Simulation summary

RPBE on r²SCAN geometries run on cubic OsAl (space group Pm3̄m), vacancy-assisted Ga migration, on Os's site, paired with a vacancy of Os, rich limits set by the pure elements or spontaneous vacancies, ignoring other compounds (remark: the same calculation in r2SCAN missed its lab check; an upper bound; diffusion in real samples may be far faster) finished: activation energy of diffusion with equilibrium vacancies, Os-rich = 3.90 eV, activation energy of diffusion with equilibrium vacancies, Al-rich = 3.18 eV
RPBE on r²SCAN geometries run on cubic RuTi (space group Pm3̄m), vacancy-assisted Zr migration, starting from Zr on Ru's site and a vacancy of Ru, whose lowest pair has Zr moved to Ti's site, rich limits set by the pure elements or spontaneous vacancies, ignoring other compounds (remark: the same calculation in r2SCAN missed its lab check; a structure wasn't relaxed in its final electronic state; may not be converged with the cell's size; an upper bound; diffusion in real samples may be far faster) finished: activation energy of diffusion with equilibrium vacancies, Ru-rich = 6.14 eV, activation energy of diffusion with equilibrium vacancies, Ti-rich = 4.66 eV
PBEsol on r²SCAN geometries run on cubic HfN (space group Fm3̄m), vacancy-assisted Rh migration, on N's site, paired with a vacancy of N, rich limits set by the pure elements or spontaneous vacancies, ignoring other compounds (remark: the same calculation in r2SCAN missed its lab check; diffusion in real samples may be far faster) finished: activation energy of diffusion with equilibrium vacancies, Hf-rich = 3.30 eV, activation energy of diffusion with equilibrium vacancies, N-rich = 5.20 eV
optB86b-vdW on r²SCAN geometries run on trigonal Ni₂Al₃ (space group P3̄m1), vacancy-assisted Si migration, on Al's site, paired with a vacancy of Al, rich limits set by the pure elements or spontaneous vacancies, ignoring other compounds (remark: the same calculation in r2SCAN missed its lab check; diffusion in real samples may be far faster) finished: activation energy of diffusion with equilibrium vacancies, Ni-rich = 2.77 eV, activation energy of diffusion with equilibrium vacancies, Al-rich = 3.80 eV